Simulation summary

Formula & Space group & Case & Method & Result \\
\hline
adsorbate-free Cu (111) facet & - & surface Cu atom (bonded to 9 Cu, and to C of the adsorbate; 0.1 Å above the adsorbate-free surface's top heavy atom) beside intact adsorbed hexafluoroacetylacetone (enol), surface coverage 1.14 nm⁻² & r2SCAN on r2SCAN+rVV10 geometries & ground-state q$_{Bader}$(Cu) 0.10 e; Q$_{Bader}$ of Cu (final state, incl. core-hole charge) 0.59 e \\
RuTi & Pm-3m & Cu migration by the vacancy mechanism, on Ru's site, paired with a vacancy of Ru & r²SCAN & Q$_{Bader}$(Cu), lowest-energy state -0.79 e; magnetic moment of Cu in the lowest-energy state 0.0 μ_B; defect relaxation volume in the ground state -3.9 Å^3; shortest Cu–Ti interatomic distance in the most stable configuration 2.64 Å; shortest Cu–Ru interatomic distance in the most stable configuration 3.03 Å \\